DFT results

At the r²SCAN level, orthorhombic Ge2 K1 Pt1 (Cmcm, #63) shows a theoretical density of 6.75 g/cm³, a decomposition energy (negative if stable) of 16 meV/atom, an E_coh per atom of 3.96 eV per atom and a DOS at the Fermi level of 0.34 per eV per atom. According to r²SCAN, monoclinic Ba1 Mo3 O10 (P2₁/c, #14) has a theoretical density of 5.00 g/cm³, a decomposition energy (negative if stable) of 6 meV/atom and an E_coh per atom of 5.74 eV per atom. According to r²SCAN, BaAg2 (Imma) has a theoretical density of 6.87 g/cm³, a decomposition energy (negative if stable) of 8 meV/atom, an E_coh per atom of 2.87 eV per atom and a DOS at the Fermi level of 0.32 per eV per atom. At the r²SCAN level, CaCo2Si3 (I4/mmm) shows a theoretical density of 4.46 g/cm³, a decomposition energy (negative if stable) of 153 meV/atom, an E_coh per atom of 4.63 eV per atom and a DOS at the Fermi level of 0.54 per eV per atom.